First-principles data

zincblende mercuric selenide
functional: HSE06 hybrid DFT
computed energy gap: 0.00 eV
lab value: band gap = 0.0 eV (zero-gap material)

EuF3 [Pnma]
functional: rVV10
computed energy gap: 0.00 eV